DFT results

transition-state theory on rev-vdW-DF2//r2SCAN+rVV10 (no better than guessing on published processes) gives the initial uptake of MoO2Cl2 after the inhibitor acetylacetone (enol) (100 Pa; a full layer wherever it stays) on clean W(110) vs. amorphous HfO₂ with 6.7 OH/nm² (10 Pa precursor partial pressure) (remark: this method missed its lab check on sticking probabilities; first steps on ideal surfaces, not a film's selectivity; one patch of a glass that a learned potential made; this approach missed its lab check on selectivity; uptake on HfO2 is rough; uptake on W(110) is rough) a log10 of the ratio of the uptake rate on W(110) to that on HfO₂ at 250 °C of 3.9.